DFT results

[PBEsol ΔSCF on r2SCAN+rVV10 geometries] clean Ta(110), surface Ta atom (bonded to 10 Ta, and to W and Cl of the adsorbate; 0.1 Å below the adsorbate-free surface's top heavy atom) beside the adsorbed product of the step WCl4* → WCl3* + Cl* (earlier: WCl5 dissociates at its bond to Cl), coverage 0.81 per nm² (remark: its lab check passed, but had no case like this; the product may have lower forms): core-level Ta 4f7/2 binding energy (from the Fermi level, calibrated to one measured line) = 21.73 eV, core-level Ta 4f7/2 binding-energy shift (relative to the substrate's own line) = 0.16 eV